Simulation summary

The reaction Hf(NEtMe)4 → C12H31HfN4* + H* (by C-H scission; Hf(NEtMe)4 = tetrakis(ethylmethylamido)hafnium) at a full inhibitor layer of ethanol (bound by EtOH → C2H5O* + ½ H2; 4.7 per nm²) on clean (111) facet of Cu (1.48 nm² cell) was studied in optB88-vdW//r2SCAN+rVV10 (remark: not checked against measurements; the inhibitors move aside, over an unknown barrier), where its E(adsorbed products) − E(separated reactants) equals 0.37 eV. Within harmonic transition-state theory on rev-vdW-DF2, the dissociation of adsorbed CH₃NC into adsorbed CH₂NC and H on Ru(0001) (remark: this method missed its lab check on barriers) is found to have a lg(k_fwd/s⁻¹) at 200 °C of 6.1, a lg(k_fwd/s⁻¹) at 300 °C of 7.2, a lg(k_fwd/s⁻¹) at 400 °C of 8.0 and a base-10 logarithm of the per-site reverse rate constant in s⁻¹ at 300 °C and unit coverages of 6.6.